Computed values

ordered SrSe0.6S0.2Te0.2 in Cm by AM05 (remark: doubtful: it includes the strain energy of another functional's geometry) → mixing energy relative to Sr5Se4Te and Sr5S4Te in the I4/m structure 2.910 meV/atom